Computed values

Cd8S5SeTe2 (Pmm2), P substituting for Te, 1 in 4 by HSE06 -> calculated E_gap (HOMO-LUMO) 0.000 eV, largest single-site spin moment (m_max) 0.374 Bohr magnetons
niobium disulfide (P-6m2) by LDA -> calculated bandgap energy 0.0 eV; vs lab value: NbS2 (phase not stated): band gap 0 eV (a metal, no gap)
Hf5TaC2 (P3m1) by rMS-RPBEl -> electronic DOS in a window of about ±0.4 eV centered on the Fermi energy 0.752 states/eV per atom
BaMgZn2Al2 (P-3m1), neutral zinc self-interstitial (Zn_i), 24-atom cell, from the pure elements by r2SCAN+D3(BJ)+SOC -> formation enthalpy 0.8 eV
RuBi2O6 (C2/m) by PBEsol+DMFT -> maximum long-time d-shell magnetic moment in the paramagnetic phase 0.262 Bohr magnetons, highest instantaneous on-site magnetic moment of the d electrons 1.677 Bohr magnetons
InAlO3(100) (Pnma), 5.2 Å film by HISS+SOC (remark: doubtful: it includes the strain energy of another functional's geometry) -> surface energy 1.5 J/m^2
CdI2-type silicon disulfide, sheet, 3 layers by HSE06+D3 -> calculated bandgap energy 2.3 eV
Ra2CaWO6 (Fm-3m) by PET-MAD-S 1.6 (machine-learned potential) -> wavenumber of the lowest-lying optical phonon at the Brillouin zone centre (negative if imaginary) -169.0 cm⁻¹
La5Y3S8 (R-3m) by PBEsol -> VRH shear modulus G 45.56 GPa, Young's modulus (Voigt–Reuss–Hill average) 117.7 GPa, elastic stiffness constant C11 151.7 GPa, elastic stiffness constant C12 47.98 GPa
Ti5Ge2Sb (I4/mcm), neutral titanium self-interstitial (Ti_i), 32-atom cell, from the pure elements by r2SCAN+D3(BJ)-ATM -> formation enthalpy 3.3 eV
FeGa (R-3m), lead replacing gallium (PbGa) (site 1 of 3), 1 in 13 by SOGGA -> electronic DOS in a window of about ±0.4 eV centered on the Fermi energy 0.756 states/eV per atom, spin polarization around the Fermi energy -47.07 %, total magnetization of the cell 25.91 Bohr magnetons, largest single-site spin moment (m_max) 2.275 Bohr magnetons
delafossite copper aluminum oxide (R-3m), zinc replacing aluminum (ZnAl), 1 in 7 by r2SCAN+D3(BJ)-ATM -> calculated widest gap in the density of states around E_F 2.131 eV, calculated E_gap (HOMO-LUMO) 0.000 eV
Ba2TiMnSe6, (10-10) film, about 12 Å thick, with Te for the outermost Se by HISS -> largest single-site spin moment (m_max) 3.843 Bohr magnetons
Hf2Ta2NbC5(110) (I4/mmm), 9.0 Å film by HSE06 (remark: doubtful: it includes the strain energy of another functional's geometry) -> surface energy 1.6 J/m^2
Ba3Ag5, (110) film, about 9 Å thick, with Sr for the outermost Ba by HSE06 -> electronic DOS in a window of about ±0.2 eV centered on the Fermi energy 0.456 states/eV per atom
Cu2Sn2As2PSb (P1) by PET-OMat-S (machine-learned potential) -> ΔE_f 0.0 eV per atom